DFT results

| compound | space group | theory | free-carrier plasma frequency [eV] | Fermi velocity vF (rms) [×10⁵ m/s] | electrical resistivity times electron MFP [×10⁻¹⁶ Ω m²] | minimum plasma frequency [eV] | max. plasma freq. [eV] | ρλ along the most favorable axis [×10⁻¹⁶ Ω m²] |
|---|---|---|---|---|---|---|---|---|
| rhombohedral yttrium titanium germanide (YTi6Ge4) | R-3m | r²SCAN | 2.79 | 2.81 | 19.1 | 1.88 | 3.15 | 15.3 |
| rhombohedral Ca4Mg3In intermetallic | R-3m | r²SCAN | 4.60 | 5.72 | 14.5 | 4.59 | 4.61 | 14.2 |
| Nb14RhPd | Cmmm | r²SCAN | 4.91 | 4.25 | 9.59 | 4.15 | 5.60 | 7.52 |
| tetragonal ordered Mg0.5Zn0.5Hf2 | P4/mmm | r²SCAN | 3.52 | 3.65 | 15.5 | 2.66 | 3.88 | 12.8 |